Calculated properties

With r2SCAN, we obtain for hexagonal CuMn$_3$Ta$_2$ (#194) a shear modulus G of 96 GPa and a modulus of elasticity of 228 GPa.

With r2SCAN, we obtain for tetragonal lithium phosphate (#121) a shear modulus G of 48 GPa and a modulus of elasticity of 119 GPa.

Calculations on tetragonal GaPd$_4$Sc$_2$Ge (#123) with r2SCAN yield a shear modulus G of 26.7 GPa and a modulus of elasticity of 75 GPa.

With r2SCAN+U, we obtain for triclinic V$_2$B$_2$O$_5$ (#2) a shear modulus G of 48 GPa and a modulus of elasticity of 128 GPa.

With r2SCAN+U, we obtain for monoclinic V$_2$TaO$_6$ (#7) a shear modulus G of 111 GPa and a modulus of elasticity of 286 GPa.

Calculations on LiBa4MnW2O12 (P3m1) with r2SCAN+U yield a shear modulus G of 55 GPa and a modulus of elasticity of 140 GPa.

With r2SCAN, we obtain for hexagonal Ir$_2$Sc (#194) a shear modulus G of 79 GPa and a modulus of elasticity of 213 GPa.

Calculations on hexagonal Al$_5$Mn$_3$Y$_4$ (#187) with r2SCAN yield a shear modulus G of 57 GPa and a modulus of elasticity of 135 GPa.

With r2SCAN, we obtain for cubic AlNi$_2$Si (#225) a shear modulus G of 68.4 GPa and a modulus of elasticity of 184 GPa.

Calculations on monoclinic SnMgSm$_2$O$_6$ (#14) with r2SCAN yield a shear modulus G of 81 GPa and a modulus of elasticity of 208 GPa.

With r2SCAN+U+rVV10, we obtain for monoclinic molybdenum tetrafluoride (#15) a shear modulus G of 19 GPa and a modulus of elasticity of 46 GPa.

Calculations on rhombohedral TcFe$_2$MnO$_6$ (#146) with r2SCAN+U yield a shear modulus G of 80 GPa and a modulus of elasticity of 211 GPa.